DFT results

We ran PBE on HfCoNi (space group No. 115) (superlattice with 2/2 periodicity) and found that its mass density is 12.00 g/cm3, its average distance from each atom to its closest neighbor is 2.560 Å, its a-axis length is 4.870 Å, its lattice parameter c is 6.910 Å, its mean nearest-neighbour (NN) distance of nickel for a coordination number of 6 is 2.444 Å and its mean nearest-neighbour (NN) distance of cobalt for a coordination number of 6 is 2.431 Å. When a nanosheet of WSSe is calculated with r2SCAN+rVV10 (remark: doubtful: it includes the strain energy of another functional's geometry), the E_form is -0.71 eV/atom. When GaAlAsSb (space group No. 160) is calculated with PBE (remark: doubtful: it includes the strain energy of another functional's geometry), the E_form is -0.27 eV/atom. We ran PET-OMat-S+D3(BJ) (machine-learned potential) on a sheet of Al2TeSe (two layers, turned 180°, Se over a hollow) and found that its bilayer E_bind per unit area is 0.275 J/m^2. We ran LDA on HfSnCl8 (space group P2) (1 + 1 superlattice) (remark: doubtful: it includes the strain energy of another functional's geometry) and found that its E_form is -1.56 eV/atom. When BiSbSe₃ (space group No. 9) is calculated with PBE, the mean nearest-neighbour (NN) distance of bismuth for a coordination number of 3 is 2.792 Å. We ran PBE+D3(BJ) on CdMg₃Se₂S₂ (space group No. 6) (superlattice with 2/2 periodicity) (remark: doubtful: it includes the strain energy of another functional's geometry) and found that its E_form is -1.18 eV/atom. We ran PBEsol on LaScAg₂O₄ (space group No. 13) (superlattice with 2/2 periodicity) and found that its calculated electronic band gap is 2.49 eV. We ran PBE+D3(BJ) on a nanosheet of GaSe (bilayer, parallel stacking, Se over Ga) and found that its a-axis length is 3.771 Å, its average distance from each atom to its closest neighbor is 2.462 Å, its thickness t measured between outermost atomic centres is 12.77 Å and its vertical separation of the two layer centers is 7.954 Å. When NaLiMgGeO₄ (space group No. 12) (superlattice with 2/2 periodicity) is calculated with revPBE+D3(BJ), the calculated electronic band gap is 3.26 eV. We ran RPBE on FeNiSeTe (space group No. 156) (superlattice with 3/3 periodicity) (remark: doubtful: it includes the strain energy of another functional's geometry) and found that its E_form is -0.01 eV/atom. When a nanosheet of BN (180°-twisted bilayer, N-on-B stacking) is calculated with rev-vdW-DF2, the bilayer E_bind per unit area is 0.321 J/m^2.